DFT results

Within r2SCAN meta-GGA, Na₂H₅B (Pc, no. 7) is found to have a V/N of 12.0 Å3/atom. Ag2SnBr6 (R-3) was studied in vdW-DF3-opt2, where its V/N equals 27.9 Å3/atom. Mg₃SiS₄Br₂ (I4₁/amd, no. 141) was studied in r2SCAN meta-GGA, where its V/N equals 24.2 Å3/atom. TlK₄F₅ (Immm, no. 71) was studied in HSE06 hybrid DFT, where its V/N equals 20.1 Å3/atom.